KMgLaMoO6 (space group F-43m) | PBE0@PBE | calculated band gap 4.51 eV
Fe3GaBi (space group R-3m) | PBE | lattice constant a 5.364 Å | lattice constant c 18.62 Å | density 9.584 g/cm³ | mean distance to the nearest neighbour 2.574 Å | shortest distance from Bi to its first shell of neighbours 2.718 Å | longest distance from Bi to its first shell of neighbours 3.525 Å
MgSiO3 (space group C2/m), -1.5% biaxial strain in the (100) plane | rigid-ion Morse (force field) | energy relative to the unstrained cell 4.414 meV/atom | mean in-plane stress, positive in tension -4.658 GPa
TiNbB4 (space group P6/mmm) | PET-OMAD-S (machine-learned potential) | elastic constant C44 234.1 GPa | Poisson's ratio (Hill average) 0.152 | longitudinal speed of sound in a polycrystal 9.630 km/s | transverse speed of sound in a polycrystal 6.166 km/s | elastic Debye temperature 979.7 K
SiNbTa2O8 (space group P-4m2) | PET-OMat-S (machine-learned potential) | lowest optical phonon at the zone centre (negative if imaginary) -199.3 cm⁻¹
Al4TeSe2S (space group P3m1) | PBE+D3(BJ) (remark: without LO-TO splitting) | highest zone-center phonon 461 cm⁻¹
Tl2TeCl6 (space group Fm-3m), uniaxially strained by -2% along [001] | PBEsol | hole mass (harmonic mean over directions) 2.499 m_e
In4Ga3As7 (space group R3m) | PBEsol | formation energy -0.22 eV per atom